Q: What does PET-OMat-S (machine-learned potential) give for Ga4Sb3As in P-43m?
A: The GaAs–GaSb mixing energy (F-43m endmembers as reference) is 17.49 meV/atom.

Task: estimate the DFT-PBE result for CuAu-ordered Ga2SbAs in P-4m2 (remark: doubtful: it includes the strain energy of another functional's geometry).
Answer: GaAs–GaSb mixing energy (F-43m endmembers as reference) 27.64 meV/atom

Task: estimate the DFT (r2SCAN) result for Ga4SbAs3 in P-43m (remark: doubtful: it includes the strain energy of another functional's geometry).
Answer: GaAs–GaSb mixing energy (F-43m endmembers as reference) 27.12 meV/atom